DFT results

Crystal & Symmetry & Case & Functional & Remark & Result \\
\hline
Y7CoIrTe2 & Cm, no. 8 & - & PBEsol+DMFT & - & largest lasting moment of a d shell in the paramagnet 0.165 μB; largest instantaneous moment of a d shell 1.459 μB; mass enhancement of the quasiparticles 1.053 \\
BiNiF6 & R-3, no. 148 & Cd_Ni center, substituted fraction x = 1/4 & PBEsol+DMFT & - & largest lasting moment of a d shell in the paramagnet 1.634 μB; largest instantaneous moment of a d shell 1.768 μB \\
eta-Fe5Si3 & - & Li_Si center, substituted fraction x = 1/12 & PBEsol+DMFT & - & largest lasting moment of a d shell in the paramagnet 1.588 μB; largest instantaneous moment of a d shell 2.248 μB \\
Cr2AgS4 & I41/amd, no. 141 & Zn_Ag center, substituted fraction x = 1/4 & PBEsol+DMFT & - & largest lasting moment of a d shell in the paramagnet 2.958 μB; largest instantaneous moment of a d shell 3.217 μB \\
Mg4Co3IrSn4 & I-42m, no. 121 & - & PBEsol+DMFT & - & largest lasting moment of a d shell in the paramagnet 0.295 μB; largest instantaneous moment of a d shell 1.385 μB; mass enhancement of the quasiparticles 1.386 \\
Cu3Nb2O8 (001) surface & P-1, no. 2 & d_slab = 11.5 Å & PBEsol+DMFT & not the ground state & largest lasting moment of a d shell in the paramagnet 0.906 μB; largest instantaneous moment of a d shell 0.969 μB \\
γ2-Cr5Al8 & - & - & PBEsol+DMFT & - & largest lasting moment of a d shell in the paramagnet 2.075 μB; largest instantaneous moment of a d shell 2.812 μB \\
Ti2TaMoCo12 & Fmm2 & - & PBEsol+DMFT & - & largest lasting moment of a d shell in the paramagnet 0.512 μB; largest instantaneous moment of a d shell 1.785 μB; mass enhancement of the quasiparticles 1.758 \\
Ta3Ir2PdGaIn2 & Amm2, no. 38 & - & PBEsol+DMFT & - & largest lasting moment of a d shell in the paramagnet 0.024 μB; largest instantaneous moment of a d shell 0.756 μB; mass enhancement of the quasiparticles 1.002 \\
Co2FeSi & Fm-3m & - & PBEsol+DMFT & - & largest lasting moment of a d shell in the paramagnet 2.481 μB; largest instantaneous moment of a d shell 2.696 μB \\
Heusler MnIr2Ga & - & Cr_Mn center, substituted fraction x = 1/8 & PBEsol+DMFT & - & largest lasting moment of a d shell in the paramagnet 3.729 μB; largest instantaneous moment of a d shell 3.868 μB \\
Cs2InCrI6 & Fm-3m & (110) surface, 8.3 Å film & PBEsol+DMFT & not the ground state & largest lasting moment of a d shell in the paramagnet 3.451 μB; largest instantaneous moment of a d shell 3.626 μB \\